Task: estimate the optB86b-vdW on r2SCAN geometries result for Be impurity in titanium disilicide in Fddd (Δμ_i ≤ 0 and vacancy E_f ≥ 0 as the only bounds on the rich limits, no limits from other compounds) (remark: not checked against measurements).
Answer: equilibrium activation energy for diffusion by the interstitial mechanism, relative to its most stable site (Ti-rich limit) 1.96 eV and equilibrium activation energy for diffusion by the interstitial mechanism, relative to its most stable site (Si-rich limit) 1.36 eV

Q: What does r2SCAN+rVV10 give for F-covered W(100) at a coverage of 30.0 F atoms/nm², starting from the clean surface (0.80 nm² surface cell) (remark: a rebuilt layer, which a real surface needn't reach; r2SCAN+rVV10's magnetism here may be an artefact)?
A: The mean QTAIM (Bader) atomic charge in the starting surface, surface W subsequently bonded to 1 added F is 0.06 e, the post-modification mean Bader charge of surface W bound to 1 added F is 0.31 e, the d_bb(W–W), mean over intact back bonds, before modification, surface W bonded to 1 added F is 2.716 Å and the average length of the unbroken W–W back bonds after surface modification, for surface W atoms with 1 added F attached is 2.751 Å.